Calculated properties

Within GGA-PBE, LuAlO3 (LuAP) (R3c) (at the lattice parameters of InAlO3) is found to have a mean distance to the nearest neighbour of 1.951 Å and a mean distance from the Lu site to its 6 nearest neighbours of 2.246 Å.
Al2 Ca1 O6 Zr1 (Imm2) (at the lattice parameters of PbAl2ZrO6) was studied in GGA-PBEsol, where its mean distance to the nearest neighbour equals 1.968 Å and its mean distance from the Ca site to its 5 nearest neighbours equals 2.389 Å.
Al1 Cd1 In1 O4 (R3m) (sheared by +2.25% between the [11-20] and [0001] axes) was studied in GGA-PBE, where its mean distance to the nearest neighbour equals 2.018 Å, its shortest distance from Cd to its first shell of neighbours equals 2.177 Å and its longest distance from Cd to its first shell of neighbours equals 2.192 Å.
Within GGA-PBE, a 2D form of SnS2 (tin disulfide) is found to have a mean distance to the nearest neighbour of 2.595 Å, a height between the outermost atoms of 2.956 Å, a lattice constant a of 3.694 Å and a mean distance from the Sn site to its 6 nearest neighbours of 2.595 Å.
ordered Sc0.5Al0.5N (Pna21) ((100) biaxial strain, ε∥ = -2.25%, ε⊥ = 0) was studied in GGA-PBEsol, where its mean distance to the nearest neighbour equals 1.902 Å, its shortest distance from N to its first shell of neighbours equals 1.845 Å and its longest distance from N to its first shell of neighbours equals 2.148 Å.
Within r²SCAN+D3(BJ), In3GaTe2Se2 (P3m1) (+2.4% biaxial strain in the (0001) plane, other dimensions held) is found to have a mean distance to the nearest neighbour of 2.708 Å, a shortest distance from Te to its first shell of neighbours of 2.816 Å and a longest distance from Te to its first shell of neighbours of 2.819 Å.
Within DFT-LDA, ordered SrBr1.5I0.5 (P-6m2) ((10-10) biaxial strain, ε∥ = +2.25%, ε⊥ = 0) is found to have a mean distance to the nearest neighbour of 2.988 Å, a shortest distance from Br to its first shell of neighbours of 2.925 Å and a longest distance from Br to its first shell of neighbours of 3.004 Å.
Within r²SCAN, Ga2O3 (gallium oxide) (R3m) (at the lattice parameters of Al2O3) is found to have a mean distance to the nearest neighbour of 1.864 Å and a mean distance from the Ga site to its first shell of neighbours of 1.904 Å.
Within GGA-PBE, Au1 Co1 Zr4 (I422) (sheared by +1.2% between the [100] and [001] axes) is found to have a mean distance to the nearest neighbour of 2.776 Å, a shortest distance from Au to its first shell of neighbours of 2.671 Å and a longest distance from Au to its first shell of neighbours of 2.851 Å.
Within GGA-PBE, nickeline (nickel arsenide) ([11-20] axis strained by +2.25%, remaining dimensions unchanged) is found to have a mean distance to the nearest neighbour of 2.470 Å, a shortest distance from As to its first shell of neighbours of 2.470 Å and a longest distance from As to its first shell of neighbours of 2.479 Å.
Within GGA-PBE, La2 N1 P1 (R-3m) ((0001) biaxial strain, ε∥ = +1%, ε⊥ = 0) is found to have a mean distance to the nearest neighbour of 2.804 Å, a shortest distance from N to its first shell of neighbours of 2.748 Å and a longest distance from N to its first shell of neighbours of 2.748 Å.
Cu1 F1 I2 V1 (P2/m) (at the lattice parameters of VCuBr2F) was studied in GGA-PBEsol, where its mean distance to the nearest neighbour equals 2.352 Å and its mean distance from the I site to its 4 nearest neighbours equals 2.632 Å.